DFT results

formula  system  method  remark  trap level Et(+2/+1) above EV of monoclinic HfO2 [eV]  trap level Et(+1/0) above EV of monoclinic HfO2 [eV]  trap level Et(0/-1) above EV of monoclinic HfO2 [eV]
W on Hf's site near the interface of monoclinic HfO2(001) on amorphous SiO2  depth 1.1 Å into m-HfO2 measured from interface 2, 7 O neighbours  r²SCAN  one site in one model; the same calculation in HSE06 missed its lab check  2.48  3.08  4.41